Simulation summary

With r2SCAN, we obtain for BaPt₄Si₄ (I4/m) a nearest-neighbour Pt–Si distance of 2.40 Å and a nearest-neighbour Ba–Pt distance of 3.28 Å. Calculations on Ba₈PdPt₂Rh (Cmmm) with r2SCAN yield a nearest-neighbour Ba–Rh distance of 3.08 Å, a nearest-neighbour Ba–Pt distance of 3.13 Å and a nearest-neighbour Ba–Pd distance of 3.18 Å. Calculations on chromium heminitride (I4₁/amd) with r2SCAN yield a nearest-neighbour Cr–N distance of 1.97 Å. Calculations on F₁₄Hg₃Na₆ (P3) with r2SCAN yield a nearest-neighbour Hg–F distance of 2.07 Å and a nearest-neighbour Na–F distance of 2.16 Å. With r2SCAN, we obtain for Zr6RhPt (I4/mmm) a nearest-neighbour Zr–Pt distance of 2.86 Å, a nearest-neighbour Zr–Rh distance of 2.86 Å and a shortest Zr–Zr distance of 3.12 Å. With r2SCAN+rVV10, we obtain for P₁₅Rb (P1̄) a shortest P–P distance of 2.14 Å and a nearest-neighbour Rb–P distance of 3.43 Å. Calculations on YZn4 (I4/mmm) with r2SCAN yield a shortest Zn–Zn distance of 2.41 Å and a nearest-neighbour Y–Zn distance of 2.94 Å. With r2SCAN, we obtain for AgAu₆Ba₂Sn (C2/m) a nearest-neighbour Au–Sn distance of 2.75 Å, a nearest-neighbour Ag–Au distance of 2.76 Å and a nearest-neighbour Ba–Au distance of 3.38 Å.